First-principles data

Q: What does DFT (r2SCAN) give for orthorhombic barium manganese oxide (Ba₄Mn₃O₁₀) (Cmce)?
A: The density is 6.11 g/cm3, the signed distance to the hull of all other phases (positive above) is -10 meV/atom and the cohesive energy (E_coh) is 5.39 eV per atom.

Q: What does DFT (r2SCAN) give for the point defect V(O)⁰ in monoclinic yttrium iridium oxide (Y₅Ir₂O₁₂) (C2/m)?
A: The change in total supercell magnetisation on introducing a vacancy is 0.00 μB.

Q: What does DFT (r2SCAN) give for orthorhombic lanthanum cobalt silicide (LaCo₃Si₂) (Imma)?
A: The density is 7.30 g/cm3, the signed distance to the hull of all other phases (positive above) is 37 meV/atom, the cohesive energy (E_coh) is 5.08 eV per atom and the electronic density of states at the Fermi level N(EF) is 0.24 per eV per atom.

Q: What does HSE06+D3 give for galena (PbS) (Fm-3m)?
A: The formation energy per atom is -0.60 eV per atom.
Experiment gives it a formation enthalpy of -100.4 kJ/mol (298 K).

Q: What does the study of adsorption in HSE06+D4 (starting from r²SCAN's structures) give for the (112) surface plane of tetragonal erbium rhodium phosphide (ErRhP) (I4₁md)?
A: The energy of adsorption of hydrogen from D4-corrected HSE06 is -0.79 eV, the ΔE_ads(CO) at the HSE06-D4 level is -1.97 eV and the hydrogen adsorption energy minus CO adsorption energy from HSE06 with the D4 dispersion correction is 1.17 eV.

Task: estimate the DFT (r2SCAN) result for the (101) surface plane of tetragonal Cu₁₆Fe₇InSn₈Se₃₂ (I4̄2m).
Answer: surface formation energy 0.49 J m-2

Q: What does DFT (r2SCAN) give for orthorhombic LaSn₂ intermetallic (Cmmm)?
A: The density is 7.01 g/cm3, the signed distance to the hull of all other phases (positive above) is 15 meV/atom, the cohesive energy (E_coh) is 4.20 eV per atom and the electronic density of states at the Fermi level N(EF) is 0.44 per eV per atom.

Task: estimate the r²SCANh result for orthorhombic Mg₂GeSiN₄ (Pmn2₁).
Answer: magnetic moment per atom 0.00 Bohr magnetons per atom

Q: What does DFT (r2SCAN) give for tetragonal strontium palladium silicide (SrPd₄Si₄) (I4/m)?
A: The density is 6.48 g/cm3, the signed distance to the hull of all other phases (positive above) is 14 meV/atom, the cohesive energy (E_coh) is 4.75 eV per atom and the electronic density of states at the Fermi level N(EF) is 0.14 per eV per atom.

Task: estimate the an optimally tuned hybrid (PBE-based, with a spin-orbit correction) result for orthorhombic copper magnesium vanadium oxide (CuMgVO₄) (Cmcm).
Answer: computed lowest direct band gap minus fundamental band gap from the optimally tuned hybrid 0.19 eV

Q: What does DFT (r2SCAN) give for the (112̄0) surface plane of rhombohedral CdGa₄Sb₄Se (R3m)?
A: The r2SCAN molecular adsorption energy of CH₄ is -0.09 eV.

Task: estimate the r²SCAN+rVV10 result for Tl2S (R3).
Answer: magnetic moment per atom 0.00 Bohr magnetons per atom

Q: What does DFT (r2SCAN) give for monoclinic AgZn₂O(BO₃) (P2₁/c)?
A: The formation energy per atom is -1.60 eV per atom.

Q: What does RPBE give for the (010) surface plane of orthorhombic Y₂CoSn₆ intermetallic (Cmmm)?
A: The RPBE-calculated hydrogen adsorption energy ΔE_H* is -0.04 eV.

Q: What does DFT (r2SCAN) give for orthorhombic actinium indium telluride (Ac₂InTe) (Cmcm)?
A: The average volume per atom is 37.4 Å3/atom.

Q: What does DFT (r2SCAN) give for tetragonal barium praseodymium palladium oxide (BaPr₂PdO₅) (P4/mbm)?
A: The degree of elongation of the equilibrium particle shape is 1, the flatness of the crystal's equilibrium form is 1.131, the area-averaged γ of the equilibrium crystal shape (ECS) is 1.32 J m-2 and the nanoparticle formation energy (size 5 nm) is -2.662 eV per atom.

Q: What does r²SCAN (on a learned potential's structures, which DFT didn't relax again where its forces were small, with any size correction from that potential's own relaxations) give for Fe3Ir13 (Im-3m) (ion: Ir, by: vacancy, directions: 1)?
A: The activation energy for iridium migration by the vacancy mechanism along the most favourable path is 2.08 eV.

Task: estimate the DFT (r2SCAN) result for hexagonal ReIr intermetallic (P6̄m2).
Answer: incompressibility 398 GPa

Q: What does DFT (r2SCAN) give for the (111) surface plane of tetragonal Rb₂SeCl₄ (P4/mmm)?
A: The IP is 5.52 eV.

Q: What does DFT (r2SCAN) give for monoclinic molybdenum arsenide (MoAs₄) (C2/c)?
A: The density is 6.63 g/cm3, the signed distance to the hull of all other phases (positive above) is 67 meV/atom, the cohesive energy (E_coh) is 3.50 eV per atom and the electronic density of states at the Fermi level N(EF) is 0.14 per eV per atom.

Task: estimate the r²SCAN+rVV10 result for monoclinic rubidium silver gold iodide (Rb₂AgAu₃I₈) (C2/c).
Answer: density 6.18 g/cm3, signed distance to the hull of all other phases (positive above) -9 meV/atom and cohesive energy (E_coh) 2.59 eV per atom

Task: estimate the hybrid DFT (HSE06) result for monoclinic praseodymium copper sulfide (PrCuS₂) (P2₁/c) (remark: without spin-orbit coupling).
Answer: valence band complexity factor Nv*K* from HSE06 1.4, smallest principal hole effective mass (HSE06) 0.30 m₀, largest principal hole effective mass (HSE06) 1.40 m₀, HSE06 minimum direct VB1–VB2 splitting near the VBM 0.04 eV, assured valence-band Fermi surface complexity factor Nv*K* from HSE06 1.4 and assured valence-band density of states effective mass at the HSE06 level 0.75 m₀

Task: estimate the DFT (r2SCAN) result for cubic Hf₃ZrBN₃ (Pm3̄m) (face: (1 0 0)).
Answer: γ_(100) for the most stable termination 1.65 J m-2 and work function Φ of the (100) surface (lowest-energy termination) 2.18 eV

Q: What does an optimally tuned hybrid (PBE-based, with a spin-orbit correction) give for tetragonal cesium calcium hydride (Cs₂CaH₄) (I4/mmm)?
A: The computed lowest direct band gap minus fundamental band gap from the optimally tuned hybrid is 0.03 eV.